Simulation summary

According to r2SCAN on r2SCAN+rVV10 geometries, a free-standing (010) film of 6 cation layers cut from polar orthorhombic (Pca21) ZrO2 (polar axis c, with 1 HF taken up on each face per 27 Å² cell) (remark: not checked against measurements; sensitive to the arrangement of H) has an absolute vacuum-level difference between the two surfaces of 0.00 eV.
According to PBEsol on r2SCAN+rVV10 geometries, an unsupported 5-cation-layer Hf0.5Zr0.5O2 (111) slab cleaved from the monoclinic P21/c phase (Hf/Zr alternating plane by plane, after adsorption of 4 HF per side per 49 Å² cell) (remark: not checked against measurements; sensitive to the arrangement of H) has an absolute vacuum-level difference between the two surfaces of 0.05 eV.
According to PBEsol on r2SCAN+rVV10 geometries, an unsupported 5-cation-layer HfO2 (-111) slab cleaved from the monoclinic P21/c phase (after adsorption of 1 H2O per 44 Å² on each of the two surfaces) (remark: not checked against measurements; sensitive to the arrangement of H) has an absolute vacuum-level difference between the two surfaces of 0.00 eV.
At the r2SCAN+rVV10 level, a free-standing (11-20) film of 6 cation layers cut from α (corundum, R-3c) Al2O3 (indexed on a 4.8 × 4.8 × 13.0 Å cell, with 4 HF taken up on each face per 36 Å² cell) (remark: not checked against measurements; some molecules are loosely bound and turn easily; sensitive to the arrangement of H) shows an absolute vacuum-level difference between the two surfaces of 0.01 eV and a shift in bulk-based ionization potential from the bare-slab value (averaged over both surfaces) of -0.78 eV.
According to r2SCAN on r2SCAN+rVV10 geometries, a free-standing (101) film of 6 cation layers cut from rutile (P42/mnm) TiO2 (2×1 cell, with 2 NH3 taken up on each face per 50 Å² cell) (remark: not checked against measurements; sensitive to the arrangement of H) has an absolute vacuum-level difference between the two surfaces of 0.00 eV.